First-principles data

## SnMn₃ in P6₃/mmc, at 4 GPa
HSE12s results
calculated VBM–CBM gap: 0.0 eV

## Ga₆As₅Sb in P3m1, keeping the Al₆As₅Sb lattice
LDA results
calculated VBM–CBM gap: 0.0 eV